DFT results

compound & symmetry & case & functional & remark & result \\
\hline
IGZO & P2/m & hafnium-vacancy pair (Hf$_\text{In}$–Va$_\text{Zn}$), alloy with ordered site occupancy & PBE0 & - & binding energy (positive if they attract) (Hf_In(+1) + v_Zn(-2) → Hf_In–v_Zn(-1)) 0.92 eV \\
B3 aluminum arsenide & - & carbon-oxygen pair (C$_\text{As}$–O$_\text{As}$) & HSE06 & - & binding energy (positive if they attract) (C_As(-1) + O_As(+1) → C_As–O_As(0)) 0.72 eV; binding energy (positive if they attract) (C_As(-1) + O_As(-1) → C_As–O_As(-2)) -0.08 eV \\
m-hafnia & - & carbon-zirconium pair (C$_\text{O}$–Zr$_\text{Hf}$) & r2SCAN & C_O–Zr_Hf(+6) has rearranged away from the named sites; C_O–Zr_Hf(+6) may not be converged; the host may rearrange around C_O(+6); C_O(+6) may not be converged & binding energy (positive if they attract) (C_O(+6) + Zr_Hf(0) → C_O–Zr_Hf(+6)) 0.00 eV \\
MgO & Fm-3m & vacancy of Mg next to interstitial H & PBE0 & - & binding energy (positive if they attract) (v_Mg(0) + H_i(+1) → v_Mg–H_i(+1)) 1.91 eV; binding energy (positive if they attract) (v_Mg(-1) + H_i(+1) → v_Mg–H_i(0)) 2.44 eV; binding energy (positive if they attract) (v_Mg(-2) + H_i(+1) → v_Mg–H_i(-1)) 2.78 eV; binding energy (positive if they attract) (v_Mg(-2) + H_i(-1) → v_Mg–H_i(-3)) -0.55 eV \\
diamond (carbon) & - & boron-vacancy pair (B$_\text{C}$–Va$_\text{C}$) & HSE06 & - & binding energy (positive if they attract) (Fermi level at the valence band's top) 3.07 eV; binding energy (positive if they attract) (Fermi level at mid-gap) 1.00 eV; binding energy (positive if they attract) (between neutral defects) 3.24 eV \\
β-Si3N4 & P63/m & Hf on Si's site next to P on Si's site & HSE06 & some electrons of Hf_Si–P_Si(-5) may be the host's own; Hf_Si–P_Si(-5) may not be converged; some electrons of Hf_Si(-2) may be the host's own; some electrons of P_Si(-3) may be the host's own & binding energy (positive if they attract) (Hf_Si(-2) + P_Si(-3) → Hf_Si–P_Si(-5)) 0.64 eV \\
rutile SnO2 & P42/mnm & Ta on Sn's site next to a vacancy of Sn & HSE06 & the host may rearrange around Ta_Sn–v_Sn(0); Ta_Sn–v_Sn can rearrange into a lower defect; the host may rearrange around v_Sn(-1); v_Sn can rearrange into a lower defect & binding energy (positive if they attract) (Ta_Sn(+1) + v_Sn(-1) → Ta_Sn–v_Sn(0)) 2.06 eV \\
low quartz (silica) & - & carbon-oxygen pair (C$_\text{Si}$–O$_\text{i}$) & HSE06 & - & binding energy (positive if they attract) (C_Si(0) + O_i(+1) → C_Si–O_i(+1)) 1.77 eV; binding energy (positive if they attract) (C_Si(0) + O_i(0) → C_Si–O_i(0)) 1.16 eV \\
wurtzite gallium nitride & - & carbon-fluorine pair (C$_\text{Ga}$–F$_\text{N}$) & r2SCAN & - & binding energy (positive if they attract) (C_Ga(+1) + F_N(+2) → C_Ga–F_N(+3)) 1.08 eV; binding energy (positive if they attract) (C_Ga(+1) + F_N(+1) → C_Ga–F_N(+2)) 1.84 eV \\
ZB gallium arsenide & - & boron-tin pair (B$_\text{Ga}$–Sn$_\text{Ga}$) & HSE06 & - & binding energy (positive if they attract) (Fermi level at the valence band's top) 0.03 eV; binding energy (positive if they attract) (Fermi level at mid-gap) 0.03 eV; binding energy (positive if they attract) (Fermi level at the conduction band's bottom) 0.03 eV; binding energy (positive if they attract) (between neutral defects) 0.03 eV \\
rutile germania & - & vacancy-hydrogen pair (Va$_\text{O}$–H$_\text{i}$) & PBE0 & - & binding energy (positive if they attract) (v_O(+2) + H_i(+1) → v_O–H_i(+3)) -0.49 eV \\
wurtzite aluminum nitride & P6$_{3}$mc & calcium-oxygen pair (Ca$_\text{Al}$–O$_\text{N}$) & PBE0 & - & binding energy (positive if they attract) (Ca_Al(0) + O_N(+1) → Ca_Al–O_N(+1)) 0.93 eV; binding energy (positive if they attract) (Ca_Al(-1) + O_N(+1) → Ca_Al–O_N(0)) 1.45 eV \\